Sulfur-site arsenic in Cu2H2OS in Pm (+0.8% biaxial strain in the (001) plane (indexed on the ordered cell), 1 in 4) was studied in DFT-PBE, where its calculated energy gap between occupied and unoccupied states equals 0.000 eV. A sheet of TiPI in P3m1 (2 layers) was studied in DFT-HSE06 (remark: doubtful: the step to a band edge, which was taken from another method's bands, may not hold here), where its calculated bandgap equals 0.4 eV. The (11-20) surface of Ga5P2As3 in R3m (6.0 Å film) was studied in PBE+D3, where its electron affinity χ equals 4.6 eV. Within optB88-vdW, a nanosheet of TiPtSe2Te2 in Pm (number of layers: 2) (remark: doubtful) is found to have a work function Φ of 4.4 eV. a (10-11)-oriented titanium dioxide surface in P3221 (7.8 Å slab) was studied in DFT-PBE, where its valence band maximum below the vacuum level equals 7.9 eV. In experiments on TiO2 (phase not stated), the ionisation energy is 7.3 eV. Within DFT-r2SCAN, a neutral oxygen vacancy (next to 1 Hf, 1 Ti and 1 V) in HfTi2VO8 in Cmmm (24 atoms/cell) (remark: doubtful) is found to have a spin polarisation of the electronic states near the Fermi level of 81.23 %. Within DFT-PBE, a (010)-oriented ordered W0.5Mo0.5 surface in Cmmm (9.0 Å slab) is found to have a mean nearest-neighbour distance of 2.679 Å, a vertical distance between the film's topmost and bottommost nuclei of 6.579 Å and a closest atom–atom distance of 2.675 Å. Within DFT-PBE, NbVO5 in Cm is found to have a calculated bandgap of 1.7 eV.